Simulation summary

| Crystal | Symmetry | Theory | Volume [Å³ per atom] |
|---|---|---|---|
| BaCaSe2 | R-3m | r²SCAN+rVV10 | 30.7 |